Calculated properties

Compound & Space group & Theory & Result \\
\hline
Sr2MgGa3Al4 & P-4m2 & r2SCAN & perceptual lightness L* 81; CIELAB a* (+ red, − green) 2; b* coordinate in CIELAB colour space -2; CIE 1976 a,b chroma 3 \\
ScNiPb & #189 & r2SCAN & calculated band-gap energy (incl. SOC) 0.00 eV \\
CaRu4Si2 & Cmmm & r2SCAN & calculated band-gap energy 0.00 eV \\
Cu₄Au₅ & #139 & r2SCAN & incompressibility 156 GPa \\
CoPt₂Cu & #166 & r2SCAN & average Co Bader charge 0.50 e; average Pt Bader charge -0.40 e; average Cu Bader charge 0.29 e \\
Fe2Pt2Cu & C2/m & r2SCAN & number of 3d electrons per iron atom in filled states 6.5; centre of gravity of the occupied Fe 3d states with respect to the Fermi energy -3.39 eV; number of 5d electrons per platinum atom in filled states 9.1; centre of gravity of the occupied Pt 5d states with respect to the Fermi energy -3.80 eV; number of 3d electrons per copper atom in filled states 9.7; centre of gravity of the occupied Cu 3d states with respect to the Fermi energy -2.88 eV \\
Ti₂Fe₄Al₃ & #164 & r2SCAN & log-log slope of magnetic moment versus volume 4.24; hydrostatic bulk modulus 158 GPa \\
TbHg₃ & #194 & r2SCAN & density of states at the Fermi energy 0.46 per eV per atom \\
Ta₃V₈Al & #156 & r2SCAN & average QTAIM atomic volume of Ta 18.2 Å³; average QTAIM atomic volume of V 13.4 Å³; average QTAIM atomic volume of Al 14.7 Å³ \\
lithium ditungstate & #2 & r2SCAN + spin-orbit coupling & spin splitting ΔEVB 0.00 meV; valence-band spin-splitting strength αv 0.00 eV Å; CB spin splitting 0.00 meV; conduction-band spin-splitting coefficient α 0.00 eV Å \\
ZnTi₆N₄ & #63 & r2SCAN & average QTAIM atomic volume of Zn 20.7 Å³; average QTAIM atomic volume of Ti 9.4 Å³; average QTAIM atomic volume of N 11.6 Å³ \\
Y3Mg3PtCuAg & P-6 & r2SCAN & total DOS at the Fermi energy calculated with SOC 0.78 per eV per atom \\
Ca₃Pd₂Ga₉ & #71 & r2SCAN & unscreened plasma frequency 3.85 eV; rms Fermi velocity ⟨v_F²⟩^(1/2) 6.31 ×10⁵ m/s; ρ0 × λ 21.8 ×10⁻¹⁶ Ω m²; lowest Drude plasma frequency 3.56 eV; ωp,max 4.32 eV; ρ0λ along the best axis 18.0 ×10⁻¹⁶ Ω m² \\
NiRh4CuAl2 & P4/mmm & r2SCAN & shear modulus G 94.8 GPa; E 248 GPa; Poisson's ratio σ 0.31; D_calc 9.45 g/cm³; hydrostatic bulk modulus 217 GPa; elastic anisotropy index Aᵁ 0.94 \\
Hf₄ZnC₂Bi & #187 & r2SCAN & volume 17.2 Å3/atom \\
TlIn2UBr8 & P2/m & r2SCAN+rVV10 & net magnetic moment μ 0.15 μB per atom \\
CrNi₃Rh₁₂ & #123 & r2SCAN & worst-axis resistivity scaling figure of merit ρ0 × λ 7.42 ×10⁻¹⁶ Ω m²; degree of spin polarization of the current -28 % \\
ZnMnS₂ & #160 & r2SCAN shifted to the HSE06 gap & lowest photon energy with direct absorption coefficient α_dir ≥ 1 μm⁻¹ 3.36 eV; calculated absorption threshold measured from the band-gap energy 0.25 eV; lowest photon energy with direct absorption coefficient α_dir ≥ 10 μm⁻¹ 3.78 eV; α_dir(589 nm) 0.00 per μm; theoretical maximum power conversion efficiency of a 0.5 μm thick solar cell from direct absorption 2.1 % \\
WCrB2 & I41md & r2SCAN & net magnetic moment μ 0.00 μB per atom \\
KAg2AcI6 & R-3 & r2SCAN+rVV10 & calculated smallest direct gap 3.53 eV; calculated band-gap energy (incl. SOC) 3.31 eV \\
La₃GdO₄Cl₄ & #25 & r2SCAN & formation enthalpy -3.47 eV atom⁻¹ \\
L12 LaTl3 & Pm-3m & r2SCAN & minimum La–Tl interatomic distance 3.44 angstrom \\
Ni3Pt4Zn & I4/mmm & r2SCAN & Pt spin moment magnitude (with SOC) 0.27 μB; net μ_spin (SOC) 3.62 μB per formula unit \\
CmPd₃ & #221 & r2SCAN & B/G 2.43; compressional wave velocity 3.96 km s⁻¹; transverse sound velocity 2.04 km s⁻¹; Debye sound velocity vD 2.29 km s⁻¹; θD 261 K; theoretical minimum κL 0.66 W/m·K \\